Calculated properties

Crystal	Space group	System	Functional	Remark	Result
Si (elemental silicon)	-	diffusion of Si-site S via Si vacancies, neutral	r2SCAN	By r2SCAN's final energies the form with 2 unpaired electrons is 0.03 eV lower, but its own barrier failed a test; By HSE06's final energies the form with 2 unpaired electrons is 0.12 eV lower, but its own barrier failed a test	3D migration energy barrier Em 2.07 eV; highest transition-state energy among solute hops 1.59 eV
SiGe	-	Al_i diffusion, ordered zinc-blende, +1 charge state	CCSD(T) embedded in RPA+	At the highest saddle the closed shell isn't the lowest electronic state; If the spin changes on the way, to 2 unpaired electrons, the barrier in r2SCAN could be as low as 1.22 eV; HSE06's gap at that k-point is only 0.37 eV in one structure, and the RPA is unsure at small gaps; The program warned of gap_may_close; The region's orbitals weren't clearly set apart from the rest in both structures, so the two regions may not be alike; The program warned of embedding_orbital_count_uncertain and gap_may_close	energy barrier for migration in three dimensions 1.28 eV
C (carbon)	Fd-3m	diffusion of C-site Si via C vacancies, diamond-cubic, -2 charge state	r2SCAN	-	3D migration energy barrier Em 7.83 eV
GaSb (gallium(III) antimonide)	-	Si_i diffusion, +2 charge state	HSE06	-	3D migration energy barrier Em 1.48 eV
In2O3 (diindium trioxide)	-	diffusion of In-site Zn via In vacancies, bixbyite, -4 charge state	HSE06	The guest and the vacancy have formal charges of one sign, so they may repel, and be kept together only by the definition; this method missed its lab check	energy barrier for migration in three dimensions 1.96 eV
Sc2O3 (scandium sesquioxide)	Ia-3	diffusion of Sc-site Ca via Sc vacancies, bixbyite, -4 charge state	r2SCAN	The guest and the vacancy have formal charges of one sign, so they may repel, and be kept together only by the definition	3D migration energy barrier Em 2.44 eV; highest transition-state energy among solute hops 1.98 eV
omega-zirconium	-	Zr diffusion via vacancies, path: the easiest	r2SCAN on a learned potential's paths	-	E_mig 0.22 eV
HfO2	-	Ti migration by the vacancy mechanism, monoclinic, on Hf's site, paired with a vacancy of Hf, charge -4	HSE06	this method missed its lab check	migration energy Em parallel to [0 0 1] 2.41 eV
GaAs	-	He migration by the interstitial mechanism, zinc-blende, charge 0	CCSD(T) embedded in RPA+	The region's orbitals weren't clearly set apart from the rest in both structures, so the two regions may not be alike	energy barrier for migration in three dimensions 0.69 eV
YF3 (yttrium(III) fluoride)	Pnma	H_i diffusion, orthorhombic, -1 charge state	r2SCAN	-	3D migration energy barrier Em 0.44 eV
GaN	P63mc	W migration by the interstitial mechanism, wurtzite, charge +2, unpaired electrons: 2	HSE06	-	migration energy for two-dimensional diffusion in the (0 0 1) plane 1.16 eV
BAs (boron monoarsenide)	-	diffusion of B-site Ge via B vacancies, zinc-blende, -2 charge state	RPA+ on r2SCAN's orbitals	r2SCAN's gap at that k-point is only 0.44 eV in one structure, and the RPA is unsure at small gaps; r2SCAN's own value at that k-point differs by 0.45 eV from that with the cell's usual sampling, so the defect's levels disperse or its state differs; this method missed its lab check	energy barrier for migration in three dimensions 3.76 eV
SiC (carborundum)	-	Mo_i diffusion, 4H, +1 charge state, unpaired electrons: 1	HSE06	In earlier runs, with structures that HSE06 relaxed itself, its barrier was 3.55 eV, so r2SCAN's may not suit this or the later methods; this method missed its lab check	barrier height for (0 0 1) in-plane migration 3.68 eV
YOF	R-3m	H migration by the interstitial mechanism, rhombohedral, charge +1	r2SCAN	-	migration energy for two-dimensional diffusion in the (0 0 1) plane 0.37 eV; upper limit on E_mig for 3D diffusion 1.64 eV
GeO2	P3121	Ag migration by the interstitial mechanism, α-quartz, charge +1	r2SCAN	-	E_mig along [0 0 1] 0.18 eV; upper limit on E_mig for 3D diffusion 1.11 eV
ZrO2 (zirconium(IV) oxide)	P21/c	diffusion of Zr-site Ge via Zr vacancies, monoclinic, -4 charge state	HSE06	-	E_mig along [0 0 1] 2.69 eV; highest transition-state energy among solute hops 2.31 eV
YScO3	Pnma	Y migration by the vacancy mechanism, charge: 3, path: the easiest	r2SCAN on a learned potential's paths	-	E_mig 3.27 eV
BN	-	Mg migration by the interstitial mechanism, zinc-blende, charge +2	r2SCAN	this method missed its lab check	energy barrier for migration in three dimensions 1.29 eV
WS2 (tungsten(IV) sulfide)	P63/mmc	Ge_i diffusion, bulk 2H, neutral	r2SCAN	r2SCAN's barrier changed by -0.12 eV from the smaller supercell to the larger, so it may not be converged in the cell's size	migration energy for two-dimensional diffusion in the (0 0 1) plane 0.67 eV
ZnTe	F-43m	Na migration by the vacancy mechanism, zinc-blende, on Zn's site, paired with a vacancy of Zn, charge -3	HSE06	The guest and the vacancy have formal charges of one sign, so they may repel, and be kept together only by the definition; In r2SCAN a form with the empty site further from the guest, or the host further rearranged, lies up to 0.2 eV below the lowest compact form	3D migration energy barrier Em 1.23 eV
CaF2 (calcium difluoride)	-	Li_i diffusion, fluorite-type, +1 charge state	HSE06	this method missed its lab check	energy barrier for migration in three dimensions 1.11 eV
SrPdGa3	Cmcm	Ga migration by the vacancy mechanism, path: the easiest	r2SCAN on a learned potential's paths	-	E_mig 0.72 eV
AlAs	-	Fe migration by the interstitial mechanism, zinc-blende, charge +1, unpaired electrons: 3	HSE06	-	energy barrier for migration in three dimensions 0.63 eV
Y3Al5O12 (yttrium aluminium garnet)	Ia-3d	Ni_i diffusion, garnet, +2 charge state, unpaired electrons: 2	HSE06	-	3D migration energy barrier Em 0.76 eV
Ga2O3 (gallium sesquioxide)	C2/m	C_i diffusion, β-phase, neutral	r2SCAN	-	E_mig along [0 1 0] 1.81 eV; upper-bound estimate of the (2 0 -1) in-plane migration energy barrier 2.32 eV; upper limit on E_mig for 3D diffusion 2.46 eV
InGaAs2	-	Li_i diffusion, ordered zinc-blende, +1 charge state	RPA+ on r2SCAN's orbitals	-	barrier height for (0 0 1) in-plane migration 0.53 eV
TiO2 (titanium(IV) oxide)	-	diffusion of Ti-site La via Ti vacancies, rutile, -5 charge state	r2SCAN	The guest and the vacancy have formal charges of one sign, so they may repel, and be kept together only by the definition; this method missed its lab check	energy barrier for migration in three dimensions 2.07 eV
WSe2 (tungsten(IV) selenide)	P63/mmc	Ar_i diffusion, bulk 2H, neutral	HSE06	r2SCAN's barrier changed by -0.32 eV from the smaller supercell to the larger, so it may not be converged in the cell's size	migration energy for two-dimensional diffusion in the (0 0 1) plane 1.60 eV
GaAl3P4	P-43m	Al migration by the interstitial mechanism, charge: 3, path: the easiest	r2SCAN on a learned potential's paths	-	E_mig 1.37 eV
MoS2 (moly disulfide)	-	Ar_i diffusion, bulk 2H, neutral	CCSD(T) embedded in RPA+	r2SCAN's barrier changed by -0.35 eV from the smaller supercell to the larger, so it may not be converged in the cell's size; r2SCAN's value in the smaller cell, where this and the later corrections are taken, differs from the larger cell's by 0.34 eV; The program warned of gap_may_close; this method missed its lab check	barrier height for (0 0 1) in-plane migration 1.48 eV
ZnSe (zinc monoselenide)	-	diffusion of Zn-site Sc via Zn vacancies, -1 charge state	r2SCAN	-	3D migration energy barrier Em 1.35 eV; highest transition-state energy among solute hops 0.49 eV
LaAlO3 (lanthanum aluminium oxide)	R-3c	Ar_i diffusion, rhombohedral, neutral	HSE06	-	3D migration energy barrier Em 0.97 eV